1. tetragonal MgLiSiPN4 (I-4): r2SCAN+rVV10 ¹⁴N NQR frequency ν_+ 1.800 MHz